Calculated properties

According to DFT (PBE), monoclinic In3Ga3As2P3Sb [Pm, #6] has a mean distance from As to its 4 nearest neighbours of 2.585 Å and a mean distance from P to its 4 nearest neighbours of 2.520 Å.
At the DFT (PBE) level, monoclinic GaAl5PSb3As2 [Pm, #6] shows a mean distance from As to its 4 nearest neighbours of 2.524 Å and a mean distance from Sb to its 4 nearest neighbours of 2.651 Å.
At the DFT (r2SCAN) level, monoclinic Ga2AlAs3 [Cc, #9] shows a mean distance from As to its 4 nearest neighbours of 2.456 Å.
According to DFT (r2SCAN), monoclinic Al3PAs2 [Cm, #8] has a mean distance from As to its 4 nearest neighbours of 2.449 Å.
At the DFT (PBEsol) level, monoclinic In2Ga3AlSb4As2 [Cm, #8] shows a mean distance from As to its 4 nearest neighbours of 2.545 Å and a mean distance from Sb to its 4 nearest neighbours of 2.701 Å.
According to DFT (PBEsol), monoclinic Ga5N2As3 [C2, #5] has a mean distance from As to its 4 nearest neighbours of 2.429 Å.
At the DFT (PBE) level, monoclinic Au2SbAsO8 [C2, #5] shows a mean distance from As to its 4 nearest neighbours of 1.755 Å and a mean distance from Sb to its 4 nearest neighbours of 1.934 Å.
At the DFT (PBE) level, In3Al2AsP4 [Cm] shows a mean distance from As to its 4 nearest neighbours of 2.537 Å and a mean distance from P to its 4 nearest neighbours of 2.517 Å.
According to DFT (PBE), tetragonal Nb2AsPO10 [P-4m2, #115] (remark: doubtful) has a mean distance from As to its 4 nearest neighbours of 1.688 Å.
At the DFT (PBE) level, monoclinic Ga3Al2PSb2As2 [Cm, #8] shows a mean distance from As to its 4 nearest neighbours of 2.507 Å and a mean distance from Sb to its 4 nearest neighbours of 2.652 Å.
According to DFT (PBE), monoclinic In4GaAlAsP5 [Cm, #8] has a mean distance from As to its 4 nearest neighbours of 2.558 Å and a mean distance from P to its 4 nearest neighbours of 2.527 Å.
At the DFT (PBEsol) level, triclinic Fe4Sb3AsS4 [P1, #1] shows a mean distance from As to its 4 nearest neighbours of 2.479 Å.
According to DFT (PBE), monoclinic In5GaAs2N4 [Cm, #8] has a mean distance from As to its 4 nearest neighbours of 2.577 Å and a mean distance from N to its 4 nearest neighbours of 2.198 Å.
According to DFT (PBEsol), monoclinic Al5PSbAs3 [Cm, #8] has a mean distance from As to its 4 nearest neighbours of 2.467 Å and a mean distance from Sb to its 4 nearest neighbours of 2.624 Å.
According to DFT (PBE), monoclinic In2Ga3AlAs6 [C2, #5] has a mean distance from As to its 4 nearest neighbours of 2.552 Å.
At the DFT (PBE) level, orthorhombic InGa3SbAs3 [Amm2, #38] shows a mean distance from As to its 4 nearest neighbours of 2.571 Å.
At the DFT (PBE) level, monoclinic In3Ga3AsP4Sb [Pm, #6] shows a mean distance from As to its 4 nearest neighbours of 2.575 Å and a mean distance from P to its 4 nearest neighbours of 2.515 Å.
At the DFT (PBE) level, In3Al2As2P3 [Cm] shows a mean distance from As to its 4 nearest neighbours of 2.571 Å and a mean distance from P to its 4 nearest neighbours of 2.520 Å.
According to DFT (PBEsol), monoclinic In2Ga2AsPSb2 [Cm, #8] has a mean distance from As to its 4 nearest neighbours of 2.598 Å and a mean distance from P to its 4 nearest neighbours of 2.514 Å.
At the DFT (PBE) level, monoclinic Ga3Al2PAs4 [Cm, #8] shows a mean distance from As to its 4 nearest neighbours of 2.480 Å.
At the DFT (PBE) level, monoclinic In5GaAs6 [Cm, #8] shows a mean distance from As to its 4 nearest neighbours of 2.649 Å.
According to DFT (PBEsol), In6Al2P6SbAs [Cm] has a mean distance from As to its 4 nearest neighbours of 2.587 Å and a mean distance from Sb to its 4 nearest neighbours of 2.706 Å.
At the DFT (PBEsol) level, orthorhombic GaAlBiAs [I212121, #24] shows a mean distance from As to its 4 nearest neighbours of 2.485 Å.
At the DFT (r2SCAN) level, GaAl3PAs3 [Pm] shows a mean distance from As to its 4 nearest neighbours of 2.451 Å.
According to DFT (r2SCAN), orthorhombic In6Al2As5PSb2 [Imm2, #44] has a mean distance from As to its 4 nearest neighbours of 2.619 Å.
At the DFT (PBEsol) level, triclinic In4AlAsP3Sb [P1, #1] shows a mean distance from As to its 4 nearest neighbours of 2.594 Å.
According to DFT (r2SCAN), monoclinic Al6PSb3As2 [Pm, #6] has a mean distance from As to its 4 nearest neighbours of 2.499 Å and a mean distance from Sb to its 4 nearest neighbours of 2.631 Å.
At the DFT (PBEsol) level, monoclinic Ga4AlAs4Sb [Cm, #8] shows a mean distance from As to its 4 nearest neighbours of 2.464 Å.
At the DFT (r2SCAN) level, monoclinic In4Ga4AsP7 [Pm, #6] shows a mean distance from As to its 4 nearest neighbours of 2.500 Å and a mean distance from P to its 4 nearest neighbours of 2.469 Å.
According to DFT (PBE), Mn2AsPO8 [Amm2] has a mean distance from As to its 4 nearest neighbours of 1.722 Å.
According to DFT (PBE), monoclinic In3Ga2P3SbAs [Pm, #6] has a mean distance from As to its 4 nearest neighbours of 2.578 Å and a mean distance from Sb to its 4 nearest neighbours of 2.718 Å.
At the DFT (r2SCAN) level, monoclinic InGaAlSbAs2 [Pm, #6] shows a mean distance from As to its 4 nearest neighbours of 2.553 Å and a mean distance from Sb to its 4 nearest neighbours of 2.669 Å.